Calculated properties

Within r2SCAN+rVV10, a full inhibitor layer of ethanol (bound by EtOH + OH* → C2H5O* + H2O) on amorphous Al2O3 with 7.2 OH per nm² (1.11 nm² cell, 5.4 molecules per nm²) (remark: this method missed its lab check on layers' densities and losses; one patch of a glass that a learned potential made; the slab has a lower form) is found to have a mean ΔE_rxn per molecule of -0.06 eV and an energy change on re-adsorption of the most loosely bound inhibitor molecule of 0.07 eV.
Within r2SCAN + Landauer transport, the asymmetric 46.8° grain boundary (1 -12 8)/(14 -3 2) (Σ19) in fcc Cu (remark: this method missed its lab check) is found to have a resistance-area product of 0.123 fΩ m², a mean electron reflection probability for incidence from the (1 -12 8) grain of 13.7 %, a mean electron reflection probability for incidence from the (14 -3 2) grain of 11.0 % and a Landauer G/A of 1.004 ×10¹⁵ S/m².
The reaction Ru(tmm)(CO)3 → C7H5O3Ru* + H* (by C-H scission; Ru(tmm)(CO)3 = tricarbonyl(trimethylenemethane)ruthenium) at a full inhibitor layer of butylphosphonic acid (bound by BuPO3H2 → PC4H10O3* + ½ H2; 5.9 per nm²), less one molecule per cell, on clean (110) facet of Mo (1.54 nm² supercell, gas pressure 10 Pa) was studied in transition-state theory on rev-vdW-DF2//r2SCAN+rVV10 (remark: not checked against measurements; from a constrained structure, not a true saddle; the final products' energy is unknown; the inhibitors move aside, over an unknown barrier; the reference layer relaxed to a lower form; with estimated vibrations), where its log10 of net reaction events per site per second at 150 °C, disregarding competing reactions equals -67.2, its log10 of net reaction events per site per second at 250 °C, disregarding competing reactions equals -54.9 and its log10 of net reaction events per site per second at 350 °C, disregarding competing reactions equals -46.6.
P21/c Hf0.5Zr0.5O2 with 12.5% of the cations replaced by Y, charge-balanced by O vacancies at 3.12% site concentration (fully relaxed Hf14Zr14Y4O62 supercell, one special quasi-random structure) was studied in hybrid DFT (HSE06) (remark: not checked against measurements), where its theoretical bandgap energy (counting any defect levels) equals 5.21 eV.